DFT results

Q: What does vdW-DF-cx give for Bi_Te (site 3 of 3) in 1T'-TaTe2 (1 out of 18)?
A: The density of states N(E) averaged over approximately EF ± 0.4 eV is 0.443 states/eV per atom.

Q: What does BEEF-vdW give for Al substituting for Ga in ZrCu2Ga (Fm-3m) (1 in 8)?
A: The density of states N(E) averaged over approximately EF ± 0.4 eV is 0.320 states/eV per atom.

Q: What does r²SCAN+SOC give for B_C (next to 2 Ta and 4 Ti) in TaTi3C4 (Pm-3m, cubic) (1 out of 16)?
A: The density of states N(E) averaged over approximately EF ± 0.4 eV is 0.225 states/eV per atom.

Task: estimate the LDA result for K2ScRuO6 (Fm-3m, cubic).
Answer: density of states N(E) averaged over approximately EF ± 0.4 eV 0.360 states/eV per atom

Task: estimate the r²SCAN+SOC result for Au substituting for Mo in Mo3Ir (Pm-3n) (1 in 24).
Answer: density of states N(E) averaged over approximately EF ± 0.4 eV 0.881 states/eV per atom

Task: estimate the GGA-PBEsol result for a neutral Ti-on-Ir antisite in Ti2CrIr (P4/mmm) (32-atom cell) (remark: doubtful: the average over energy may be far from the value at the Fermi level itself, and can even change the other way).
Answer: density of states N(E) averaged over approximately EF ± 0.4 eV 0.983 states/eV per atom

Q: What does LDA give for S_Se in rock-salt YSe (1 out of 27)?
A: The density of states N(E) averaged over approximately EF ± 0.4 eV is 0.461 states/eV per atom.

Q: What does rMS-RPBEl give for v_Sn (q = 0) (next to 2 Ge and 2 Si) in SnGe6Si (Cm, monoclinic) (32 atoms per supercell)?
A: The density of states N(E) averaged over approximately EF ± 0.4 eV is 0.152 states/eV per atom.

Q: What does LDA give for a neutral Mg vacancy in Mg4Bi3 (I-43d) (28-atom cell)?
A: The density of states N(E) averaged over approximately EF ± 0.4 eV is 0.570 states/eV per atom.

Task: estimate the r²SCAN-L result for InAl5N3P3 (P3m1, trigonal).
Answer: density of states N(E) averaged over approximately EF ± 0.4 eV 0.070 states/eV per atom

Task: estimate the GGA-PBEsol result for C_i (q = 0) in Pd6CuGa (P4/mmm, tetragonal) (32 atoms per supercell).
Answer: density of states N(E) averaged over approximately EF ± 0.4 eV 0.842 states/eV per atom

Task: estimate the GGA-PBEsol result for Cu3AlS4 (I-42m, tetragonal).
Answer: density of states N(E) averaged over approximately EF ± 0.4 eV 0.596 states/eV per atom

Task: estimate the r²SCAN result for H_i (q = 0) in EuGe2-type BaSi2 (27 atoms per supercell) (remark: doubtful).
Answer: density of states N(E) averaged over approximately EF ± 0.4 eV 0.244 states/eV per atom

Task: estimate the WC result for a neutral Mo-on-Ag antisite in Mo7Ag (C2/m) (32-atom cell).
Answer: density of states N(E) averaged over approximately EF ± 0.4 eV 0.707 states/eV per atom

Q: What does vdW-DF3-opt1 give for SrCu2Al3 (P6/mmm, hexagonal) (remark: doubtful)?
A: The density of states N(E) averaged over approximately EF ± 0.4 eV is 0.338 states/eV per atom.

Task: estimate the r²SCAN result for Pd substituting for Pt in RhCo6Pt (P4/mmm) (1 in 4).
Answer: density of states N(E) averaged over approximately EF ± 0.4 eV 0.764 states/eV per atom, spin polarisation near the Fermi level -66.30 %, net spin magnetisation per cell 53.03 μB and largest local spin magnetic moment μ_spin 2.105 μB

Q: What does LDA give for MgHfCuZn (F-43m) (remark: doubtful)?
A: The density of states N(E) averaged over approximately EF ± 0.4 eV is 0.376 states/eV per atom.

Task: estimate the HSE06 result for Ta_Hf (12-fold site) in Hf6VAs2 (P31m, trigonal) (1 out of 18).
Answer: density of states N(E) averaged over approximately EF ± 0.4 eV 0.518 states/eV per atom

Q: What does HSE06 give for Sb_Zr (q = 0) (14-fold site) in Zr6IrSb2 (P31m, trigonal) (27 atoms per supercell)?
A: The density of states N(E) averaged over approximately EF ± 0.4 eV is 0.526 states/eV per atom.

Q: What does optB86b-vdW give for Hf substituting for V in V2AlC MAX phase (P63/mmc) (1 in 16)?
A: The density of states N(E) averaged over approximately EF ± 0.4 eV is 0.551 states/eV per atom.

Q: What does HISS give for Ag5Cu3 (Pmm2, orthorhombic)?
A: The density of states N(E) averaged over approximately EF ± 0.4 eV is 0.220 states/eV per atom.

Task: estimate the LDA result for Y_i (q = 0) in YMo2Si2C (P4/mmm, tetragonal) (48 atoms per supercell).
Answer: density of states N(E) averaged over approximately EF ± 0.4 eV 0.547 states/eV per atom

Q: What does LDA give for Sn_Ga (10-fold site) in Sc3Cu2Ga3 (Cmcm, orthorhombic) (1 out of 18)?
A: The density of states N(E) averaged over approximately EF ± 0.4 eV is 0.683 states/eV per atom.

Q: What does r²SCAN give for Ti6CON (P4_2nm, tetragonal)?
A: The density of states N(E) averaged over approximately EF ± 0.4 eV is 0.483 states/eV per atom, the shear modulus (VRH average) is 104.7 GPa, the Hill-averaged Young's modulus is 267.9 GPa and the Hill-averaged Poisson ratio is 0.279.

Task: estimate the GGA-PBEsol result for V7Rh (Im-3m, cubic).
Answer: density of states N(E) averaged over approximately EF ± 0.4 eV 1.219 states/eV per atom

Q: What does HSE06 give for Cu2SiSe3 (Imm2)?
A: The density of states N(E) averaged over approximately EF ± 0.4 eV is 0.024 states/eV per atom.

Task: estimate the r²SCAN-L result for CaRuGa2 (Pnma).
Answer: density of states N(E) averaged over approximately EF ± 0.4 eV 0.503 states/eV per atom

Q: What does rVV10 give for Se_N in Yb2CN2O2 (P-3m1, trigonal) (1 out of 8)?
A: The density of states N(E) averaged over approximately EF ± 0.4 eV is 0.316 states/eV per atom.

Q: What does EV93 give for N_O in KBaTa2O6 (I4/mmm, tetragonal) (1 out of 18)?
A: The density of states N(E) averaged over approximately EF ± 0.4 eV is 0.155 states/eV per atom.

Task: estimate the MS-PBEl result for TaNbN2 (P-3m1, trigonal).
Answer: density of states N(E) averaged over approximately EF ± 0.4 eV 0.277 states/eV per atom

Q: What does r²SCAN give for v_C (q = 0) (site 2 of 2) in Y6C3Se2 (C2/m, monoclinic) (33 atoms per supercell)?
A: The density of states N(E) averaged over approximately EF ± 0.4 eV is 0.418 states/eV per atom.

Q: What does r²SCAN+rVV10 give for K substituting for Ba (site 1 of 2) in 6H-BaRuO3 (P63/mmc) (1 in 6)?
A: The density of states N(E) averaged over approximately EF ± 0.4 eV is 0.637 states/eV per atom.